Compound & Space group & System & Theory & Remark & Magnetic moment [μB per atom] \\
\hline
PdRuF$_{6}$ & R$\bar{3}$, no. 148 & (10$\bar{1}$0) surface plane, 5.8 Å thick & PBEsol & - & 0.25 \\
HfFe4Ge2 & P42/mnm & (100) surface, 3.5 Å film & HSE12s & - & 1.73 \\
Ca4FeO5 & I4/m & - & HSE06 & - & 0.40 \\
LiCeCu$_{2}$P$_{2}$ & P$\bar{3}$m1, no. 164 & (11$\bar{2}$0) surface plane, 7.9 Å thick & optPBE-vdW & - & 0.16 \\
CaRuO$_{3}$ & - & (001) film, approximately 8 Å thick, with Se on the outermost O sites & HSE06 & - & 0.27 \\
Co$_{5}$PdCu$_{2}$O$_{2}$ & I4/mmm, no. 139 & - & r2SCAN-L & - & 0.64 \\
CsRbFeH4 & I-4m2 & - & PBEsol+SOC & - & 0.29 \\
V$_{2}$Mn$_{3}$Al & P4/mmm, no. 123 & (110) surface plane, 8.1 Å thick & r2SCAN+rVV10 & doubtful & 0.85 \\
MnAl & P4/mmm, no. 123 & (101) surface plane, 12.8 Å thick & mBEEF & - & 1.41 \\
MnGe$_{4}$Se$_{5}$ & - & (100) film, approximately 9 Å thick, with Sn on the outermost Ge sites & HSE06 & - & 0.50 \\
CdI2-type CoBr$_{2}$ & - & sheet, 4-layer slab & r2SCAN & - & 1.00 \\
MnGeSe4 & P2/m & - & HSE06 & - & 0.47 \\
Mg3VRh4 & P4/mmm & - & HISS & - & 0.19 \\
Mg4Zn3NiO8 & P3m1 & - & AM05+U & - & 0.12 \\
Co$_{3}$Al$_{4}$ & R3m, no. 160 & (11$\bar{2}$0) surface plane, 4.1 Å thick & HISS & - & 0.78 \\
Rh2CoAl & Fm-3m & (110) surface, 6.3 Å film & PBEsol+SOC & - & 0.75 \\
NpCl$_{3}$ & P6$_{3}$/m, no. 176 & (0001) surface plane, 4.2 Å thick & HSEsol & - & 1.00 \\
Co2AgAl & P-6m2 & (11-20) surface, 4.0 Å film & PBEsol & - & 0.63 \\
SrMoF6 & I4/m & - & HSE06 & - & 0.25 \\
MnPd$_{10}$ & C2/m, no. 12 & (100) surface plane, 13.4 Å thick & r2SCAN+rVV10 & - & 0.67 \\
Fe$_{3}$Al$_{2}$Si & P6$_{3}$/mmc, no. 194 & (10$\bar{1}$0) surface plane, 4.1 Å thick & r2SCAN & - & 1.25 \\
Nb4VMn5 & P4/mmm & (110) surface, 8.5 Å film & r2SCAN+rVV10 & doubtful & 0.54 \\
MnZn$_{2}$N$_{3}$ & Cmc2$_{1}$, no. 36 & (100) surface plane, 4.7 Å thick & r2SCAN+rVV10 & not the ground state & 0.33 \\
Mg$_{2}$Sc$_{3}$Ni$_{2}$ & - & (110) film, ~11 Å thick, indexed on the ordered crystal's axes, outermost Mg replaced by Li & HSEsol & - & 0.09 \\